compound  symmetry  system  method  remark  average hole effective mass (G0W0) [m_0]
orthorhombic Dy2TeS2  Immm, No. 71  start: r²SCAN, carriers: holes  G₀W₀@r2SCAN, with spin-orbit coupling where it matters, averaged at 300 K, over all directions  without spin-orbit coupling  0.51
trigonal Pd3P2S8  P-3m1, No. 164  start: r²SCAN, carriers: holes  G₀W₀@r2SCAN, with spin-orbit coupling where it matters, averaged at 300 K, over all directions  -  2.58
cubic Mg16SiC7  Fm-3m, No. 225  start: HSE06, carriers: holes  G₀W₀@HSE06, with spin-orbit coupling where it matters, averaged at 300 K, over all directions  -  0.75